compound & symmetry & system & method & remark & relative energy E_rel (reference: P-3m1 structure) [meV/atom] \\
\hline
hexagonal O3Y2 & P6/mmm & P321 starting geometry & LDA & - & 209.7 \\
SiSn & P63/mmc & - & PBE & doubtful: it includes the strain energy of another functional's geometry & 151.0 \\
hexagonal AgF3Li2 & P63/mcm & - & RPBE+D3 & doubtful: it includes the strain energy of another functional's geometry & 46.19 \\
cubic BiSe & F-43m & - & r2SCAN+D3(BJ) & doubtful: it includes the strain energy of another functional's geometry & 504.7 \\